Compound, Symmetry, System, Functional, Remark, Conduction-band effective mass [m_e]
C18H12N4, "P-1, no. 2", external pressure of 0.5 GPa, PBEsol+D3, -, 1.17
NiAs-type MgTe, P63/mmc, -1% uniaxial strain along [11-20], DFT (PBEsol), -, 0.28
HgO, "P3221, no. 154", -, TASK, -, 1.13
Lu2Ba2S5, "Ima2, no. 46", -, BLYP, -, 0.41
SnCl3Br, "Pmn21, no. 31", -, TASK, -, 2.09
HgZnSSe, "P3m1, no. 156", "-4.5% biaxial strain parallel to (10-10), zero out-of-plane strain", rVV10+U, -, 0.06
SbAs3Te6, P21/m, -, r2SCAN meta-GGA, -, 0.22
InTlF6, R-3, -, r2SCAN meta-GGA, -, 0.53
BaLi2AsP, "I4mm, no. 107", -, SCAN+rVV10, -, 0.40
C6H4Br2O2Se, "Pc, no. 7", external pressure of 1.5 GPa, r²SCAN+D3(BJ)-ATM, doubtful, 1.03
Ga3AlO6, "R3, no. 146", "+3% biaxial strain parallel to (0001), zero out-of-plane strain", GLLB-SC, -, 0.30
CrTeBr, "C2/m, no. 12", -, HSE06 hybrid DFT, -, 0.53
MgTlSbBr6, "P312, no. 149", external pressure of 0.5 GPa, r2SCAN meta-GGA, -, 1.06
GeF4, C2/c, -, GAM, -, 0.75
BiZrSrSbO8, "Cm, no. 8", -, DFT (PBEsol), -, 0.30
Na2BaGeSSe3, "Cm, no. 8", -, DFT (PBEsol), -, 0.46